First-principles data

## Ti$_4$Bi$_2$Sb$_5$As (space group Amm2), +2.4% biaxial (010) strain at constant perpendicular cell length
PET-OMat-S (machine-learned potential) results
energy relative to the unstrained structure: 15.78 meV/atom
average of the two in-plane principal stresses (tension taken as positive): 4.411 GPa